Simulation summary

Task: estimate the transition-state theory with Eckart tunneling on ωB97M-V//ωB97X-D3(BJ) result for the insertion AlF₃(g) + GeH₂(g) → Al(GeH₂F)F₂(g) (remark: this method missed its lab check on rates; overstated, as the saddle lies below the reactants; may be far slower at low pressure).
Answer: log10(k∞/k_coll) at 100 °C 0.0, log10(k∞/k_coll) at 200 °C -0.1, log10(k∞/k_coll) at 300 °C -0.5 and log10(k∞/k_coll) at 400 °C -0.9

Q: What does transition-state theory with Eckart tunneling on ωB97M-V//ωB97X-D3(BJ) give for the gas-phase ligand exchange MoCp2Cl2 + Si2H6 → MoHCp2Cl + SiH3SiH2Cl (remark: not checked against measurements)?
A: The log10(k∞/k_coll) at 100 °C is -23.6, the log10(k∞/k_coll) at 200 °C is -19.9, the log10(k∞/k_coll) at 300 °C is -17.4 and the log10(k∞/k_coll) at 400 °C is -15.7.

Task: estimate the transition-state theory with Eckart tunneling on ωB97M-V//ωB97X-D3(BJ) result for the homogeneous gas-phase protolytic reaction between Si(OCH₃)₄ and HCOOH producing Si(OCH₃)₃(OCHO) and CH₃OH (remark: this method missed its lab check on rates).
Answer: log10(k∞/k_coll) at 100 °C -12.1, log10(k∞/k_coll) at 200 °C -10.9, log10(k∞/k_coll) at 300 °C -10.1 and log10(k∞/k_coll) at 400 °C -9.5

Task: estimate the transition-state theory with Eckart tunneling on ωB97M-V//ωB97X-D3(BJ) result for the ligand-exchange channel leading from SiH(CH₃)₂(N(CH₃)₂) + AlH₃ to SiH₂(CH₃)(N(CH₃)₂) + AlH₂(CH₃) in the gas phase (remark: not checked against measurements).
Answer: log10(k∞/k_coll) at 100 °C -13.6, log10(k∞/k_coll) at 200 °C -11.9, log10(k∞/k_coll) at 300 °C -10.8 and log10(k∞/k_coll) at 400 °C -10.0

Task: estimate the transition-state theory with Eckart tunneling on ωB97M-V//ωB97X-D3(BJ) result for the gas-phase abstraction Si(CH3)3(N(CH3)2) + O → Si(CH2)(CH3)2(N(CH3)2) + OH.
Answer: log10(k∞/k_coll) at 100 °C -4.9, log10(k∞/k_coll) at 200 °C -4.6, log10(k∞/k_coll) at 300 °C -4.4 and log10(k∞/k_coll) at 400 °C -4.2

Q: What does transition-state theory with Eckart tunneling on ωB97M-V//ωB97X-D3(BJ) give for the homogeneous gas-phase protolytic reaction between BCl₃ and (CH₃)₃CNH₂ producing BCl₂NHC(CH₃)₃ and HCl (remark: this method missed its lab check on rates)?
A: The log10(k∞/k_coll) at 100 °C is -5.9, the log10(k∞/k_coll) at 200 °C is -5.8, the log10(k∞/k_coll) at 300 °C is -5.8 and the log10(k∞/k_coll) at 400 °C is -5.7.

Task: estimate the transition-state theory with Eckart tunneling on ωB97M-V//ωB97X-D3(BJ) result for the homogeneous gas-phase protolytic reaction between SiH₃N(CH₃)₂ and CH₃CH₂OH producing SiH₃OCH₂CH₃ and HN(CH₃)₂ (remark: this method missed its lab check on rates).
Answer: log10(k∞/k_coll) at 100 °C -13.3, log10(k∞/k_coll) at 200 °C -11.9, log10(k∞/k_coll) at 300 °C -10.9 and log10(k∞/k_coll) at 400 °C -10.2

Task: estimate the transition-state theory with Eckart tunneling on ωB97M-V//ωB97X-D3(BJ) result for the reaction ReCl₅(g) + SiH₃N(CH₃)₂(g) → Re(N(CH₃)₂)Cl₄(g) + SiH₃Cl(g) (ligand exchange) (remark: not checked against measurements; overstated, as the saddle lies below the reactants; strong spin-orbit coupling is left out).
Answer: log10(k∞/k_coll) at 100 °C -5.5, log10(k∞/k_coll) at 200 °C -5.8, log10(k∞/k_coll) at 300 °C -6.0 and log10(k∞/k_coll) at 400 °C -6.1

Task: estimate the transition-state theory with Eckart tunneling on ωB97M-V//ωB97X-D3(BJ) result for the insertion SiCl(CH₃)₃(g) + SiHCl(g) → CH₃SiHClSiCl(CH₃)CH₃(g) (remark: this method missed its lab check on rates; may be far slower at low pressure).
Answer: log10(k∞/k_coll) at 100 °C -15.6, log10(k∞/k_coll) at 200 °C -13.5, log10(k∞/k_coll) at 300 °C -12.2 and log10(k∞/k_coll) at 400 °C -11.2

Task: estimate the transition-state theory with Eckart tunneling on ωB97M-V//ωB97X-D3(BJ) result for the gas-phase abstraction SiH(N(CH3)2)3 + CH3 → Si(N(CH3)2)3 + CH4.
Answer: log10(k∞/k_coll) at 100 °C -8.4, log10(k∞/k_coll) at 200 °C -7.4, log10(k∞/k_coll) at 300 °C -6.7 and log10(k∞/k_coll) at 400 °C -6.3

Task: estimate the transition-state theory with Eckart tunneling on ωB97M-V//ωB97X-D3(BJ) result for the gas-phase reaction HfCpCl3 + cyclo[OSiH2OSiH2OSiH2OSiH2] → Hf(OSiH2OSiH2OSiH2OSiH2(cyclo[CHCHCHCHCH]))Cl3 (second reactant: a molecular model of a siloxane ring of four Si; surface modeled: silica) (remark: not checked against measurements; another of the model's groups binds in the highest saddle, which may lie too low).
Answer: log10(k∞/k_coll) at 100 °C -29.3, log10(k∞/k_coll) at 200 °C -24.7, log10(k∞/k_coll) at 300 °C -21.6 and log10(k∞/k_coll) at 400 °C -19.5

Task: estimate the transition-state theory with Eckart tunneling on ωB97M-V//ωB97X-D3(BJ) result for the metathesis reaction NbHCl₄ + SiH₄ → NbH₂Cl₃ + SiH₃Cl in the gas phase (remark: not checked against measurements).
Answer: log10(k∞/k_coll) at 100 °C -15.8, log10(k∞/k_coll) at 200 °C -13.4, log10(k∞/k_coll) at 300 °C -11.8 and log10(k∞/k_coll) at 400 °C -10.7

Task: estimate the transition-state theory with Eckart tunneling on ωB97M-V//ωB97X-D3(BJ) result for the gas-phase abstraction Ti(CH3)2Cp2 + Cl → Ti(CH2)(CH3)Cp2 + HCl (remark: not checked against measurements; in ωB97M-V at 300 °C it's limited by collisions, so only an upper bound; overstated, as the saddle lies below the reactants).
Answer: log10(k∞/k_coll) at 100 °C 0.0, log10(k∞/k_coll) at 200 °C 0.0, log10(k∞/k_coll) at 300 °C 0.0 and log10(k∞/k_coll) at 400 °C 0.0

Q: What does transition-state theory with Eckart tunneling on ωB97M-V//ωB97X-D3(BJ) give for the gas-phase reaction of SiH(N(CH₃)₂)3 and Si₂H₆ yielding SiH₂(N(CH₃)₂)2 and CH₃N(CH₃)SiH₂SiH₃ (remark: not checked against measurements)?
A: The log10(k∞/k_coll) at 100 °C is -19.8, the log10(k∞/k_coll) at 200 °C is -17.0, the log10(k∞/k_coll) at 300 °C is -15.1 and the log10(k∞/k_coll) at 400 °C is -13.8.

Task: estimate the transition-state theory with Eckart tunneling on ωB97M-V//ωB97X-D3(BJ) result for the addition reaction WOCl₄ + HBr → W(OH)BrCl₄ in the gas phase (remark: not checked against measurements; may be far slower at low pressure).
Answer: log10(k∞/k_coll) at 100 °C -17.1, log10(k∞/k_coll) at 200 °C -14.4, log10(k∞/k_coll) at 300 °C -12.6 and log10(k∞/k_coll) at 400 °C -11.3

Q: What does transition-state theory with Eckart tunneling on ωB97M-V//ωB97X-D3(BJ) give for the gas-phase oxidative addition of CH₃CH₂I to IrH(CO)₃ to form IrH(C₂H₅)I(CO)₃ (remark: this method missed its lab check on rates; may be far slower at low pressure; backside and radical paths weren't searched)?
A: The log10(k∞/k_coll) at 100 °C is -21.4, the log10(k∞/k_coll) at 200 °C is -18.1, the log10(k∞/k_coll) at 300 °C is -16.0 and the log10(k∞/k_coll) at 400 °C is -14.5.

Task: estimate the transition-state theory with Eckart tunneling on ωB97M-V//ωB97X-D3(BJ) result for the homogeneous gas-phase protolytic reaction between GeH₂I₂ and HI producing GeHI₃ and H₂ (remark: this method missed its lab check on rates).
Answer: log10(k∞/k_coll) at 100 °C -27.2, log10(k∞/k_coll) at 200 °C -22.2, log10(k∞/k_coll) at 300 °C -18.9 and log10(k∞/k_coll) at 400 °C -16.6

Task: estimate the transition-state theory with Eckart tunneling on ωB97M-V//ωB97X-D3(BJ) result for InCp + CH₃OH → In(CH₃O) + CpH (gas phase) (remark: this method missed its lab check on rates).
Answer: log10(k∞/k_coll) at 100 °C -13.1, log10(k∞/k_coll) at 200 °C -11.3, log10(k∞/k_coll) at 300 °C -10.0 and log10(k∞/k_coll) at 400 °C -9.1